Computed values

Formula  Space group  System  Method  Remark  Result
Pd₅V(010)  #65  film 11.4 angstroms in thickness  HISS  -  density of states within about 0.2 eV of the Fermi level 0.400 states/eV per atom; spin polarisation near the Fermi level 30.64 %; largest spin moment on one atom 1.999 μB
F₆HgNaRb₂  #225  In_Hg center, substituted fraction x = 1/4  PBEsol  doubtful: the average over energy may be far from the value at the Fermi level itself, and can even change the other way  density of states within about 0.4 eV of the Fermi level 0.388 states/eV per atom